First-principles data

When a Hf atom (bonded to 7 O at 2.05 to 2.37 Å; 1.4 Å into the amorphous HfO2 from the interface) in a stack of non-crystalline HfO₂ layer over a non-crystalline In₃GaZn₂O₈ underlayer is calculated with PBEsol ΔSCF on HSE06 geometries (remark: atoms' shifts narrowly missed their lab check; one small model of the interface; the frozen core made Hf's shifts 21% too large in test molecules), the core-level shift (CLS) of Hf 4f from its mean binding energy at interior sites of the amorphous HfO₂ is 0.17 eV, the initial-state Hf 4f core-level shift with respect to the average line position inside the a-HfO₂ is 0.17 eV and the final-state (relaxation) component of the Hf 4f chemical shift referenced to the mean peak position inside the amorphous HfO₂ is 0.00 eV.

We ran HSE06 ΔSCF on r2SCAN+rVV10 geometries on a Hf atom (in C7H10HfN; bonded to N and 6 C, and to 2 O of the surface) of the adsorbed product of the step O-Hf(C5H5)(NMe2)2* → O-Hf(C5H5)(NMeCH2)* + HNMe2 (earlier: HfCp(NMe2)3 binds at O-H and loses NMe2 as HNMe2) on (101) face of alpha-cristobalite SiO₂ carrying 4.9 hydroxyls per square nanometre as single silanols (at a coverage of 0.61/nm²) (remark: not checked against measurements; the product may have lower forms; less sure for a transition metal in a compound) and found that its Hf 4f7/2 XPS chemical shift relative to hafnium bonded to 3 N and 5 C in gaseous cyclopentadienyl tris(dimethylamino)hafnium is 0.58 eV.

When Mo(C₂H₄)Cl₄(ads) on Mo(110) is calculated with RPBE//rev-vdW-DF2 (remark: the same calculation in rev-vdW-DF2 missed its lab check; some starts fell apart, so it may be short-lived), the E_f (vs. Mo(s), CH₄(g), HCl(g), H₂(g)) is -1.90 eV.

We ran PBEsol + Boltzmann transport with a constant mean free path on NiSbSe (P213) (r2SCAN structure) (remark: not checked against measurements) and found that its three-axis average of the transverse orbital MR at a field-mean free path product of 100 T nm is 1.2 %, its three-axis average of the transverse orbital MR at a field-mean free path product of 1000 T nm is 50 %, its orbital magnetoresistance with field parallel to current (average of three axes, B times mean free path = 100 T nm) is 0.78 % and its orbital magnetoresistance with field parallel to current (average of three axes, B times mean free path = 1000 T nm) is 28 %.

We ran scalar-relativistic LDA on an isolated Mn⁰–Ir⁰ atom pair (lowest electronic state found, relative to the separated-atom limit) (remark: not checked against measurements) and found that its interaction energy ΔE_int at 0.3 Å is 10545.6 eV, its interaction energy ΔE_int at 0.35 Å is 6994.4 eV, its interaction energy ΔE_int at 0.4 Å is 4738.5 eV, its interaction energy ΔE_int at 0.45 Å is 3309.3 eV, its interaction energy ΔE_int at 0.5 Å is 2376.8 eV and its interaction energy ΔE_int at 0.6 Å is 1287.2 eV.

We ran RPBE//rev-vdW-DF2 on SiH₄(ads) on Ru(10-11) (remark: the same calculation in rev-vdW-DF2 missed its lab check on binding energies; some starts fell apart, so it may be short-lived) and found that its harmonic Gibbs free energy of adsorption at 10 Pa and 200 °C is -0.63 eV, its harmonic Gibbs free energy of adsorption at 10 Pa and 300 °C is -0.42 eV and its harmonic Gibbs free energy of adsorption at 10 Pa and 400 °C is -0.21 eV.

When the aqueous cleavage of the Sn-O bond of Sn(CH3)(OH)2-OSn(OH)2CH3 (a cluster model of a tin-oxo resist) by HO2⁻ (keeping its O-O bond) (with 3 extra explicit water molecules and 1 M etchant, route where the new group first attaches to the metal) is calculated with LC-ωPBE-D3(BJ)/SMD//B3LYP-D4 (remark: this method missed its lab check; no saddle was found, so a constrained structure stands in for it; includes the metal's uptake of water; the metal may hold too few waters; forms with a further bridge, which can be much lower, were left out), the ΔG(separated reactants → Sn-O cleavage TS3) at 25 °C is -7.8 kJ/mol.

When substitutional tin on the bismuth site in Aurivillius-phase SrBi₂Ta₂O₉ (Cmc2₁) (each chemical potential set to the energy per atom of the pure element) is calculated with rev-vdW-DF2 with HSE06 band edges (remark: not checked against measurements), the midgap formation energy is 0.05 eV and the most stable charge state with the Fermi level at midgap is 1 e.

We ran RPBE//r2SCAN+rVV10 on the reaction HCl(g) → HCl(surface, split or whole) on aminated monoclinic HfO₂(001) slab (bridging NH₂: 3.8 nm⁻², bridging OH: 3.8 nm⁻²) with 5.7 HCl nm⁻² adsorbed (1.05 nm² surface cell) (remark: not checked against measurements; a rebuilt layer, which a real surface needn't reach; the starting surface has a lower form) and found that its average reaction energy from zero to this coverage is -0.77 eV and its average reaction energy from 3.8 per nm² to this coverage is -0.20 eV.

We ran PBE0-D3(BJ)/SMD//B3LYP-D4 on hydrolytic Si–N scission mediated by aqueous HF in a SiF₃-NHSiH₃ cluster representing silicon nitride (3 additional explicit water molecules, 1 M etchant, associative mechanism) (remark: this method missed its lab check) and found that its Gibbs free energy of the reactant complex relative to the separated reactants at 25 °C is 27.5 kJ/mol, its ΔG of the first intermediate (adduct) vs. separated reactants at 25 °C is 23.4 kJ/mol, its relative Gibbs energy of TS2 (4 H transfers, 25 °C, separated reactants = 0) is 23.1 kJ/mol, its Gibbs energy ΔG of the 2nd intermediate (addition complex) relative to the infinitely separated reactants at 25 °C is -7.3 kJ/mol and its Gibbs energy ΔG of the post-reactive complex relative to the reactants at infinite separation (25 °C) is -33.0 kJ/mol.

When Pt on Si's site next to Zn on Si's site in diamond cubic Si (Fd-3m) (net spin 0 μB at charge 0 and 1 μB at charge -1) is calculated with HISS + one-dimensional multiphonon theory with HSE06 coupling (remark: from an extrapolated curve; such values missed their lab check badly, and real capture can be far faster), the electron capture cross-section σ_n at 300 K via direct multiphonon emission, defect charge q = 0 before capture is 4.5e-16 cm².

We ran GGA-PBEsol on Pca2₁ HfO₂ with 6.25% Y on cation sites, compensated by vacancies on 1.56% of O sites (0 GPa, one Hf₃₀Y₂O₆₃ quasirandom supercell, spatially uniform +P to −P switching, tetragonal pathway) (remark: not checked against measurements; the tetragonal structure is distorted) and found that its ΔE_sw (switching barrier) is 62.0 meV per formula unit and its energy offset of the reversed-polarization state from the starting state, without dopant migration is 15.8 meV per formula unit.

We ran r2SCAN-D4//ωB97X-D3(BJ) on dissociative electron ionization of gaseous Mn(OAc) to rearranged OAc⁺ + Mn + 2e⁻ (remark: not checked against measurements) and found that its thermodynamic threshold energy at 0 K is 11.94 eV.

We ran transition-state theory on r2SCAN+rVV10 on the reaction Hf(NEtMe)4 → C12H31HfN4* + H* (by C-H scission; Hf(NEtMe)4 = tetrakis(ethylmethylamido)hafnium) at a full inhibitor layer of butylphosphonic acid (bound by BuPO3H2 → PC4H10O3* + ½ H2; 5.4 per nm²) on bare (110) face of tungsten (1.48 nm² supercell, gas pressure 10 Pa) (remark: not checked against measurements; from a constrained structure, not a true saddle; the final products' energy is unknown; with estimated vibrations) and found that its base-10 logarithm of the per-site net rate in s⁻¹ at 150 °C, assuming no competing reactions is -89.0, its base-10 logarithm of the per-site net rate in s⁻¹ at 250 °C, assuming no competing reactions is -73.4 and its base-10 logarithm of the per-site net rate in s⁻¹ at 350 °C, assuming no competing reactions is -62.8.

When the gas-phase ion-pair formation e⁻ + SiEt(OMe)2 → SiEt(OMe)⁺ + OCH3⁻ + e⁻ is calculated with ωB97M-V//ωB97X-D3(BJ) (remark: not checked against measurements), the thermodynamic threshold energy at 0 K is 9.47 eV.

When an In atom (bonded to 6 O; 2.11 Å from the defect) at an O vacancy (charge +2; the missing O was bonded to 3 In and 1 Ga; nearest metals Ga at 1.6 Å, In at 2.1 Å, In at 2.5 Å, In at 2.8 Å and In at 3.3 Å) in amorphous In-Ga-Zn oxide (In:Ga:Zn = 4:1:1) is calculated with r²SCAN (remark: not checked against measurements; a learned potential made the glass; without the cell's charged background, about 0.2 eV higher per unit of positive charge; with the core hole its sign may differ), the In 1s binding energy shift without final-state effects, relative to the In average in the defect-free film is 0.40 eV and the change in the atom's initial-state In 1s binding energy on introducing the defect is -0.18 eV.

We ran HSE06 on r2SCAN geometries on a Ga atom (neighbours O at 1.80, 1.91, 1.94 and 1.95 Å; nearest metal Zn at 2.79 Å; 2.25 Å from the defect) at an O vacancy holding two H (charge +1; as two H on metals; the missing O was bonded to 2 In, 1 Ga and 1 Zn; nearest metals Ga at 1.7 Å, Zn at 2.0 Å, In at 2.6 Å, In at 2.9 Å and Ga at 3.1 Å) in low-density a-InGaZnO₄ (ρ = 5.53 g/cm³) (remark: a learned potential made the glass; the structure isn't a minimum in HSE06; this method's Ga and In couplings were 30 to 70% too small in two measured radicals; the isotropic part lacks core polarization; this form is never the stable one in HSE06) and found that its ⁶⁹Ga isotropic HFC constant is -76.1 MHz, its smallest-magnitude principal component of the ⁶⁹Ga HFC tensor is -61.9 MHz, its intermediate-magnitude principal value of the ⁶⁹Ga hyperfine tensor is -82.6 MHz and its principal ⁶⁹Ga hyperfine coupling constant of largest magnitude is -83.9 MHz.

When a surface N atom (bonded to 2 H and Si, and to Al of the adsorbate; donating an H bond to N; level with the adsorbate-free surface's top heavy atom) beside intact adsorbed AlMe3 on β-Si₃N₄(0001) slab terminated by 6.0 NH₂ and 6.0 NH per square nanometer of surface (at a coverage of 0.67/nm²) is calculated with r2SCAN+rVV10, the shortest N-H bond distance is 1.02 Å, the maximum bond distance r_max(N–H) is 1.03 Å, the N-Si bond distance is 1.78 Å, the interatomic distance of the N-Al bond (substrate to adsorbate) is 2.03 Å and the d(H···N) of the donated H-bond is 1.98 Å.

We ran ωB97M-V/SMD//B3LYP-D4 on the reaction in water of the H₂F₃⁻ anion with the silicon nitride model compound Si(NHSiH₃)₂(OH)-NHSiH₃ to break the Si–N bond (3 additional explicit water molecules, 1 M etchant, associative mechanism) (remark: this method missed its lab check) and found that its electronic energy change on forming the reactant complex from the isolated reactants is -43.9 kJ/mol, its electronic energy of TS1 (Si–F bond formation) relative to the isolated reactants is -37.8 kJ/mol, its electronic energy change on forming the intermediate adduct from the isolated reactants is -72.6 kJ/mol, its ΔE(TS2, Si–N cleavage) relative to separated reactants is -74.4 kJ/mol and its E_elec(PC) rel. to isolated reactants is -133.7 kJ/mol.

We ran scalar-relativistic Hartree-Fock on an isolated In⁰–Hg⁰ atom pair (lowest electronic state found, relative to the separated-atom limit) (remark: not checked against measurements) and found that its interaction energy ΔE_int at 1.5 Å is 41.84 eV, its interaction energy ΔE_int at 1.6 Å is 27.97 eV, its interaction energy ΔE_int at 1.8 Å is 12.73 eV, its interaction energy ΔE_int at 2 Å is 5.873 eV, its interaction energy ΔE_int at 2.2 Å is 2.769 eV and its interaction energy ΔE_int at 2.4 Å is 1.335 eV.

We ran r2SCAN+rVV10 on sulfur adatom on the clean NiAl (110) surface (surface coverage 1.08 /nm²) and found that its Bader net charge on the adsorbed molecule or its fragments is -1.16 e, its work function shift upon adsorption is 0.06 eV and its unsigned net spin moment of the adsorbate by Hirshfeld population analysis is 0.00 μB.

We ran HSE06 on r2SCAN geometries on an O atom (neighbours Ga at 1.83 Å (which has 4 O), Ga at 1.84 Å (4 O), Ga at 1.90 Å (3 O); 2.99 Å from the defect) at an O vacancy holding one H (charge 0; as H on metal; the missing O was bonded to 4 Ga; nearest metals Ga at 1.6 Å, Ga at 2.0 Å, Ga at 2.2 Å, Ga at 2.2 Å and Ga at 3.3 Å) in Ga₂O₃ with an amorphous structure (remark: a learned potential made the glass; it may ionize in a larger cell; this form is never the stable one in HSE06) and found that its atomic s spin population ρ_s in the PAW sphere is 0.012 electrons and its p contribution to the atom's net spin in its projector augmented-wave (PAW) sphere is 0.041 electrons.

When the gas-phase reaction WF6 + Si(NH2)4 → W(NHSi(NH2)3)F5 + HF (second reactant: a molecular model of an amino group; surface modeled: silicon nitride) is calculated with ωB97M-V//ωB97X-D3(BJ) (remark: not checked against measurements), the enthalpy of reaction at 298 K is 33.7 kJ/mol, the reaction Gibbs free energy (T = 100 °C, p = 1 bar) is 31.1 kJ/mol, the reaction Gibbs free energy (T = 200 °C, p = 1 bar) is 31.4 kJ/mol, the reaction Gibbs free energy (T = 300 °C, p = 1 bar) is 31.7 kJ/mol and the reaction Gibbs free energy (T = 400 °C, p = 1 bar) is 32.1 kJ/mol.

When CCN adsorbed on Si-terminated PtSi(011) (axes b < a < c) is calculated with rev-vdW-DF2, the d(C_ads–Si_surf), shortest is 1.77 Å, the d(N_ads–Si_surf), shortest is 1.74 Å, the r(C–C) within the adsorbate is 1.29 Å and the C–N bond length in the adsorbate is 1.26 Å.